a 4-atom Au cluster on β-Si3N4(10-10) with 4.5 NH2 and 4.5 NH per nm² (unreacted with the surface) was studied in HSE06+D3(BJ)//r2SCAN+rVV10 (remark: the same calculation in r2SCAN+rVV10 missed its lab check; may include a change of the surface itself), where its energy of the heaped or upright form less the flat-lying form equals 0.43 eV. a 5-atom Mn cluster on θ-TaN(0001), with a full layer of NH in the places of the next N (unreacted with the surface) was studied in RPBE (remark: the same calculation in r2SCAN+rVV10 missed its lab check; rests on an intact structure that is metastable against reacting with the surface; an idealized termination; the flat form isn't level), where its energy of the heaped or upright form less the flat-lying form equals -1.75 eV. Within DFT-PBEsol, a 2-atom Sb cluster on Rh(111) (unreacted with the surface) (remark: the same calculation in r2SCAN+rVV10 missed its lab check) is found to have an energy of the heaped or upright form less the flat-lying form of 3.85 eV. Within RPBE, a 6-atom magnesium nucleus on the clean ZrN(100) surface (unreacted with the surface) (remark: the same calculation in r2SCAN+rVV10 missed its lab check; a larger cell may hold a lower, longer shape; the program warned about an electronic state) is found to have an energy of the heaped or upright form less the flat-lying form of 0.93 eV. a 3-atom Rh cluster on hydroxylated monoclinic HfO2(-111), with 2.3 terminal OH and 2.3 bridging OH per nm² (unreacted with the surface) was studied in r2SCAN+rVV10 (remark: this method missed its lab check; rests on an intact structure that is metastable against reacting with the surface), where its energy of the heaped or upright form less the flat-lying form equals 0.35 eV. a 4-atom rhenium nucleus on the clean GaN(10-10) surface (unreacted with the surface) was studied in rev-vdW-DF2 (remark: the same calculation in r2SCAN+rVV10 missed its lab check), where its energy of the heaped or upright form less the flat-lying form equals 0.36 eV. a 3-atom Sb cluster on Ir(111) (unreacted with the surface) was studied in DFT-PBEsol (remark: the same calculation in r2SCAN+rVV10 missed its lab check), where its energy of the heaped or upright form less the flat-lying form equals 3.23 eV. Within r2SCAN+rVV10, a 4-atom magnesium nucleus on the clean MgO(100) surface (unreacted with the surface) (remark: this method missed its lab check; a larger cell may hold a lower, longer shape) is found to have an energy of the heaped or upright form less the flat-lying form of -0.12 eV. Au6 cluster adsorbed on monolayer MoSe2 (unreacted with the surface) was studied in HSE06+D3(BJ)//r2SCAN+rVV10 (remark: the same calculation in r2SCAN+rVV10 missed its lab check; the flat form isn't level), where its energy of the heaped or upright form less the flat-lying form equals 0.36 eV. Within r2SCAN+rVV10, a 6-atom Ir cluster on bare monoclinic ZrO2(-111) (unreacted with the surface) (remark: this method missed its lab check; the program warned about an electronic state) is found to have an energy of the heaped or upright form less the flat-lying form of -0.11 eV. Within r2SCAN+rVV10, a 4-atom silver nucleus on the clean RuAl(110) surface (unreacted with the surface) (remark: this method missed its lab check; the program warned about an electronic state; the slab's magnetism may be an artefact) is found to have an energy of the heaped or upright form less the flat-lying form of 1.02 eV. a 4-atom Re cluster on α-cristobalite SiO2(101) with 2.4 OSiMe3 and 2.4 OH per nm² (unreacted with the surface) was studied in rev-vdW-DF2 (remark: the same calculation in r2SCAN+rVV10 missed its lab check; may include a change of the surface itself; an atom lies within the surface; a lower flat form between the capping groups may have been missed; rests on an intact structure that is metastable against reacting with the surface; the flat form may be barely stable, or a saddle; the flat form isn't level), where its energy of the heaped or upright form less the flat-lying form equals -0.84 eV. Ni_3 cluster on TiN(111) with F at 100% of the next-layer N sites (unreacted with the surface) was studied in r2SCAN+rVV10 (remark: this method missed its lab check; rests on an intact structure that is metastable against reacting with the surface; an idealized termination), where its energy of the heaped or upright form less the flat-lying form equals -0.02 eV.